Simulation summary

According to HSE06@PBE, a nanosheet of Ge2NCl has a computed Eg (direct) of 1.824 eV.
At the vdW-DF-C09 level, monoclinic ordered Hf0.75Zr0.25S2 (space group C2/m) (+3% biaxial (100) strain at constant perpendicular cell length) shows a computed Eg (direct) of 0.910 eV.
Measurements on unstrained BaTiO3 (tetragonal, P4mm) find a smallest direct gap of 3.05 eV (single crystal, 298 K, from k^2 extrapolation, optical absorption edge). According to WC, rhombohedral BaTiO3 ((10-10) in-plane biaxial strain of +0.8%) has a computed Eg (direct) of 2.598 eV.
At the HSE06@PBE level, tetragonal Sr2HfZrS2O4 (space group I4/m) shows a computed Eg (direct) of 4.069 eV.